Crystal & Symmetry & Case & Theory & Remark & Highest phonon wavenumber at q = 0 (without LO–TO splitting) [1/cm] & experimental value \\
\hline
TiTaAl6 & Cmmm & - & EAM (force field) & without LO-TO splitting & 303 & - \\
monoclinic indium monoselenide & - & - & rev-vdW-DF2 & without LO-TO splitting & 206 & InSe (γ (3R), R3m): highest zone-centre phonon = 225 cm⁻¹ (single crystal, A1 nonpolar mode, Raman scattering) \\
Hg2SSe & P-4m2, No. 115 & -0.5% (001) biaxial strain & MACE-MPA-0 (machine-learned potential) & without LO-TO splitting & 205 & - \\
NiAg & P-6m2, No. 187 & - & revPBE & without LO-TO splitting & 232 & - \\
AcH2 & Fm-3m & -1.5% uniaxial strain along [111] & SevenNet-l3i5 (machine-learned potential) & without LO-TO splitting & 916 & - \\
zirconium nitride (ZrN) & P6_3/mmc, No. 194 & -1.6% (0001) biaxial strain & PET-OMAD-S (machine-learned potential) & without LO-TO splitting & 632 & - \\
BaTiGa4 & P6/mmm, No. 191 & - & PET-OMat-S (machine-learned potential) & without LO-TO splitting & 229 & - \\
WPCl & - & sheet, +2% in-plane biaxial strain & PET-OMAD-S (machine-learned potential) & without LO-TO splitting & 380 & - \\
HgZnS2 & P3m1 & - & LDA & without LO-TO splitting & 360 & - \\
LaAgZnAs2 & P3m1, No. 156 & under +5.4% shear between [1-100] and [0001] & GGA-PBEsol & without LO-TO splitting & 201 & - \\
Re2CoGa & Fm-3m, No. 225 & - & GGA-PBEsol & without LO-TO splitting & 245 & - \\
Ge3Si5 & Cm & +1.5% uniaxial strain along [100] & PET-OMat-S (machine-learned potential) & without LO-TO splitting & 476 & - \\